Calculated properties

PET-OMat-S (machine-learned potential) predicts that Li at the Zn position in ordered Zr0.5Ti0.5Zn2 in F-43m, #216 (1 in 16) has an energy of substitution of 0.55 eV.

optPBE-vdW predicts that In substituting for Sn in SnH2F2 in P21 (1 in 6) (remark: doubtful: it includes the strain energy of another functional's geometry) has an energy of substitution of 1.24 eV.

r2SCAN predicts that Mo substituting for Ti (next to 8 Al and 4 Ti) in Ti3InAl2 in P4/mmm (1 in 12) has an energy of substitution of 0.43 eV.

PBEsol gives Hf at the Zr position in antiferroelectric PbZrO3 (1 in 8) (remark: doubtful: two programs disagree under PBEsol) an energy of substitution of -0.20 eV.

rVV10 gives Sc substituting for Ta (4-fold site) in Ta2W2S7Te in P1 (1 in 4) (remark: doubtful: it relaxed to a cell whose proportions differ from the given one's by over 8%) an energy of substitution of -0.37 eV.

r2SCAN predicts that Hf substituting for Ti (site 1 of 2) in Ti in C2/m (1 in 36) has an energy of substitution of 0.17 eV.

HSE06 predicts that Ge at the Ga position in CaScGa in P4/nmm, #129 (1 in 8) (remark: doubtful: it includes the strain energy of another functional's geometry) has an energy of substitution of -0.80 eV.

r2SCAN+SOC predicts that Cd substituting for Nb in WC-type NbN in P-6m2 (1 in 18) has an energy of substitution of 5.28 eV.

PBEsol+D3(BJ) predicts that S substituting for As in β-As2Te3 in R-3m (1 in 14) (remark: doubtful: it includes the strain energy of another functional's geometry) has an energy of substitution of 1.13 eV.

HSE06 predicts that Au at the Nb position in D022 NbAl3 (1 in 9) has an energy of substitution of 2.63 eV.

HSE06 predicts that Bi substituting for Pb in pyrite-type PbO2 in Pa-3 (1 in 16) (remark: doubtful: it includes the strain energy of another functional's geometry) has an energy of substitution of -0.85 eV.

PBEsol gives Sb at the Al position in β1-Cu3Al (1 in 8) an energy of substitution of 1.47 eV.